Task: estimate the PBEsol result for Ga4AlIn3O12 in R3 (remark: doubtful).
Answer: hole mass (harmonic mean over directions) 2.362 m_e

Q: What does PBE+D3(BJ) give for SnZnSe2 in R3m?
A: The hole mass (harmonic mean over directions) is 0.270 m_e.